Calculated properties

Formula, Case, Functional, Remark, Mixing energy relative to isostructural RhAsI and IrAsI sheets [meV atom⁻¹]
Rh3IrAs4I4, sheet, GGA-PBE, doubtful: the cell and its end members may not have kept one structure, -5.388